First-principles data

| crystal | system | functional | shortest scandium-aluminum distance [Å] | shortest Sc–Sc interatomic distance [Å] | Q_Bader of solute Sc [e] | normal expansion relative to the clean grain boundary [Å] |
|---|---|---|---|---|---|---|
| Sc substituting for Al at the Σ11 (113)[1-10] symmetric tilt grain boundary in L12 Al3Sc | with 1.81 solute atoms per square nanometre | r2SCAN meta-GGA | 2.86 | 3.08 | 1.29 | 0.11 |